Simulation summary

formula; space group; method; formation energy [eV atom⁻¹]
Hg4MgS4Se; Imm2; GGA-PBEsol; -0.42